Compound & Space group & Method & Remark & Enthalpy of mixing ΔH_mix from the Amm2 end members Rb2TlAs and Rb2TlP [meV per atom] \\
\hline
Tl3Rb6As2P & C2 & HSE06 & doubtful: it includes the strain energy of another functional's geometry & 0.163 \\